First-principles data

C-type Y2O3, complex of silicon incorporated on the yttrium sublattice and fluorine incorporated on the oxygen sublattice (Si_Y–F_O), C1 geometry, q = -1; r²SCAN; mean distance from Si to 2 O neighbours (for the defect's Si) 1.711 Å; mean distance from F to 2 Y neighbours (for the defect's F) 2.202 Å; net spin moment 1 μB